First-principles data

Mg2PtSi2 [C2/m, no. 12] was studied in r2SCAN, where its average Bader volume of Mg equals 6.2 Å³, its average Bader volume of Pt equals 29.2 Å³ and its average Bader volume of Si equals 22.0 Å³. Na2Ag2US4 [C2/m, no. 12] was studied in r2SCAN, where its average Bader volume of Na equals 10.3 Å³, its average Bader volume of Ag equals 20.4 Å³, its average Bader volume of U equals 19.4 Å³ and its average Bader volume of S equals 30.2 Å³. RuI3Cl [Cmcm, no. 63] was studied in r2SCAN+rVV10, where its average Bader volume of Ru equals 15.6 Å³, its average Bader volume of I equals 37.2 Å³ and its average Bader volume of Cl equals 29.1 Å³. CaZn4Si3 [P4/mmm, no. 123] was studied in r2SCAN, where its average Bader volume of Ca equals 13.8 Å³, its average Bader volume of Zn equals 15.4 Å³ and its average Bader volume of Si equals 21.2 Å³. SrCuBi2 [I4/mmm] was studied in r2SCAN+rVV10, where its average Bader volume of Sr equals 19.8 Å³, its average Bader volume of Cu equals 16.9 Å³ and its average Bader volume of Bi equals 36.8 Å³. Within r2SCAN, Zr5FeSb3 [P63/mcm, no. 193] is found to have an average Bader volume of Zr of 16.4 Å³, an average Bader volume of Fe of 18.4 Å³ and an average Bader volume of Sb of 29.2 Å³. LaRhIn5 [P4/mmm] was studied in r2SCAN, where its average Bader volume of La equals 22.9 Å³, its average Bader volume of Rh equals 22.0 Å³ and its average Bader volume of In equals 24.8 Å³. Within r2SCAN, Na2Zn(PO4)(OH) [P21/c, no. 14] is found to have an average Bader volume of Na of 8.8 Å³, an average Bader volume of Zn of 10.9 Å³, an average Bader volume of H of 1.6 Å³, an average Bader volume of P of 2.9 Å³ and an average Bader volume of O of 16.9 Å³. Y2BiWO8 [Cmmm, no. 65] was studied in r2SCAN, where its average Bader volume of Y equals 12.4 Å³, its average Bader volume of Bi equals 16.1 Å³, its average Bader volume of W equals 8.8 Å³ and its average Bader volume of O equals 14.8 Å³. Within r2SCAN, Sr3Pt8Ga [R3m, no. 160] is found to have an average Bader volume of Sr of 16.4 Å³, an average Bader volume of Pt of 20.8 Å³ and an average Bader volume of Ga of 17.3 Å³. Ca2AgAu4Ge3 [P-4m2, no. 115] was studied in r2SCAN, where its average Bader volume of Ca equals 14.6 Å³, its average Bader volume of Ag equals 19.9 Å³, its average Bader volume of Au equals 25.4 Å³ and its average Bader volume of Ge equals 19.2 Å³. LaFe2Al3 [Cmcm] was studied in r2SCAN, where its average Bader volume of La equals 23.9 Å³, its average Bader volume of Fe equals 20.7 Å³ and its average Bader volume of Al equals 14.2 Å³.